First-principles data

Mg2CdO3 (No. 71) by BLYP → formation energy -2.40 eV atom⁻¹
HfZrMo4N6 (No. 149) by PET-OMAD-S (machine-learned potential) → formation energy -0.92 eV atom⁻¹
MnPC (Pmm2) by PBE → formation energy 0.53 eV atom⁻¹
WZrS4, two-dimensional structure by PET-MAD-S 1.6 (machine-learned potential) → formation energy -1.14 eV atom⁻¹
CuAlBr4 (No. 12) by PBE+D3(BJ) → formation energy -0.94 eV atom⁻¹
CoNiSn2 (Pmm2) by LDA (remark: doubtful: it includes the strain energy of another functional's geometry) → formation energy 0.13 eV atom⁻¹
SbBN2 (No. 51) by rev-vdW-DF2 → formation energy 0.22 eV atom⁻¹
InNbO4 (No. 14) by PBEsol (remark: doubtful: it includes the strain energy of another functional's geometry) → formation energy -2.12 eV atom⁻¹